First-principles data

- the reaction Ir(CH2CHCHCH2)(Cp)* → Ir(Cp)* + CH2CHCHCH2* on Ir(100): RPBE//rev-vdW-DF2 (remark: the path may rise further; only an estimate, as no saddle converged) ETS − E(gas-phase reactant) 1.94 eV